Computed values

Q: What does DFT (r2SCAN) give for Zr2PtPdSi2 [P-6m2] (remark: doubtful: it relaxed to a cell whose proportions differ from the given one's by over 8%)?
A: The volume is 17.4 Å³/atom.

Q: What does PET-OMAD-S (machine-learned potential) give for TiPtSi [F-43m] (at 8 GPa)?
A: The volume is 15.9 Å³/atom.

Task: estimate the PET-OMAD-S (machine-learned potential) result for AlGaIn3N5 [R3m].
Answer: volume 13.6 Å³/atom

Q: What does TPSS give for Zn2Mg2STe2Se [Pm]?
A: The volume is 27.1 Å³/atom.

Q: What does HSE12s give for Pd3Pt [Pmm2] (remark: doubtful)?
A: The volume is 15.0 Å³/atom.

Q: What does DFT (r2SCAN) give for HgCd2Mg2S5 [Imm2]?
A: The volume is 24.4 Å³/atom.

Q: What does vdW-DF2 give for MgSc2Zn [P4mm]?
A: The volume is 22.0 Å³/atom.

Task: estimate the optPBE-vdW result for CdZnAs4 [P2/m].
Answer: volume 22.2 Å³/atom

Task: estimate the hybrid DFT (HSE06) result for Ag4SnIn [P4/mmm].
Answer: volume 19.8 Å³/atom

Task: estimate the DFT-PBEsol result for NbTiGeC [P63mc].
Answer: volume 13.5 Å³/atom

Task: estimate the OFR2 result for Ti4BN3 [Pm-3m].
Answer: volume 9.8 Å³/atom

Q: What does hybrid DFT (HSE06) give for Pt3Ag2La [Cmmm]?
A: The volume is 19.6 Å³/atom.

Q: What does DFT-PBEsol give for Al3PSb2 [P3m1] (+0.8% uniaxial strain along [0001])?
A: The volume is 26.3 Å³/atom.

Q: What does Stillinger-Weber (force field) give for Zn2Hg2CdSe5 [I-4m2] (-1% biaxial strain in the (001) plane)?
A: The volume is 25.5 Å³/atom.

Q: What does DFT (r2SCAN) give for YIrAl2 [Cmcm]?
A: The volume is 19.0 Å³/atom.

Task: estimate the hybrid DFT (HSE06) result for Sn4SiGe5 [Imm2] (-2% biaxial strain in the (010) plane).
Answer: volume 26.4 Å³/atom